First-principles data

crystal, symmetry, case, functional, result
MgZn3Se2Te2, P3m1, -, PET-OMat-S (machine-learned potential), lowest zone-center optical phonon frequency (negative if imaginary) 18.78 cm^-1
TaGe3, Pm-3n, -, PET-OMat-S (machine-learned potential), volume per atom 17 Å³/atom
ZrSe3, -, "sheet, -0.8% biaxial strain in its plane", optB86b-vdW, electron affinity χ 5.1 eV
La2AuCuSe4, Pma2, -1.2% biaxial strain in the (001) plane, DFT-PBEsol, maximum distance from Se to its first-shell neighbors 2.979 Å; strain perpendicular to the (001) plane 1.391 %